Q: What does r2SCAN meta-GGA give for MgSiAs2O8 (space group Amm2) (uniaxial strain ε = +1% along [010]) (remark: doubtful)?
A: The orientationally averaged effective hole mass (harmonic average) is 2.849 m_0.